DFT results

Calculations on the reaction O-Hf(OEt)3* → O-Hf(OH)(OEt)2* + CH2=CH2 (alkene elimination; following O-H* + Hf(OEt)4 → O-Hf(OEt)3* + EtOH; the grafted Hf is bonded to one O and one OH of the surface) on SiO2(101) surface (α-cristobalite) bearing 4.9 OH/nm² as single silanols (1.63 nm² cell) with HSE06-D3(BJ)//r²SCAN+rVV10 (remark: not checked against measurements) yield an energy barrier measured from an intermediate of 2.37 eV and a reverse barrier height with respect to the products in their adsorbed state of 1.29 eV.
With RPBE//r²SCAN+rVV10, we obtain for the etch step (*Si)2(*SiF)CF → the surface without it + CF2(g) (CF2 leaving, with its neighbour's F; C in place of the reacting Si atom) on F-Si(100) surface (2×1, 1 F on each dimer atom) (1.18 nm² cell) (remark: r2SCAN+rVV10 missed its lab check on barriers; for the first to leave a perfect terrace; the products lie above the transition state; the saddle covers only part of the step) an energy barrier of 4.38 eV and an overall energy barrier (largest increase from any state to a subsequent one, including desorption) of 5.43 eV.